DFT results

Crystal  Symmetry  System  Method  Solution energy of Yb [eV]  Solution energy of Yb referenced to its chemical potential at saturation [eV]  Change in crystal volume on incorporating a single ytterbium impurity [Å^3]
TiHfC  C2/m  dilute limit of Yb doping  DFT (r2SCAN)  1.13  1.13  6.5